First-principles data

crystal; space group; case; functional; remark; result
a free-standing (001) film of 6 cation layers cut from polar orthorhombic (Pca21) Hf0.5Zr0.5O2; -; polar axis c, Hf and Zr in alternate planes, with 2 H2O taken up on each face and 1 × (H⁺ taken off on the positive face and H⁺ added on the negative face) per 26 Å² cell; r2SCAN+rVV10; "the same calculation in HSE06 missed its lab check; sensitive to the arrangement of H; the k-mesh can miss a band edge"; "ionisation energy (from the bulk band edge, polarization's positive face) 6.02 eV; ionisation energy (from the bulk band edge, polarization's negative face) 5.48 eV"
Y6Pt13Ga4; Im-3m, cubic; r2SCAN-relaxed structure; r2SCAN + SOC; -; mean Fermi velocity 4.03 ×10⁵ m/s
gaseous V(NEtMe)3; -; name: tris(ethylmethylamido)vanadium; ωB97M-V without VV10//ωB97X-D3(BJ); -; dipole moment 0.86 D
gaseous Bi(NMe2); -; -; ωB97M-V//PBE0-D3(BJ); a ground state's spin is unsure; energy of the broken-symmetry singlet relative to the triplet 9.9 kJ/mol
hydroxylated anatase TiO2(001) with 4.7 terminal OH/nm²; -; "reaction O-H* + O-Ti(NMe2)3* → (O)2Ti(NMe2)2* + HNMe2 (later ligand exchange; following O-H* + Ti(NMe2)4 → O-Ti(NMe2)3* + HNMe2; the grafted Ti is bonded to one O of the surface), in-plane supercell area 1.28 nm²"; r2SCAN+rVV10; -; zero-point correction to the activation barrier (from an intermediate) -0.01 eV
electron-capture-induced dissociation of vapor-phase Ru(NH2) into NH2 and Ru⁻; -; -; r2SCAN-D4//ωB97X-D3(BJ); "not checked against measurements; an atom's spin-orbit lowering may be too small"; thermochemical threshold energy at 0 K 1.85 eV
the reaction AlHI2* → AlHI* + I* on Al-terminated Al3Ta(110); -; -; harmonic transition-state theory on rev-vdW-DF2; this method missed its lab check on barriers; "log10 of the forward rate constant in s⁻¹ (200 °C) 7.3; log10 of the forward rate constant in s⁻¹ (300 °C) 8.2; log10 of the forward rate constant in s⁻¹ (400 °C) 8.9; log10 of the backward rate constant in s⁻¹ (300 °C, per site at unit coverages) 12.3; log10 of the reaction probability per collision from the gas (300 °C) 0.0"
isolated neutral Si–I diatomic system; -; pair potential normalized to the Coulomb repulsion of the bare nuclei, lowest electronic state obtained; scalar-relativistic r2SCAN; not checked against measurements; "screening function (2 Å apart) -0.000239; screening function (2.2 Å apart) -0.000595"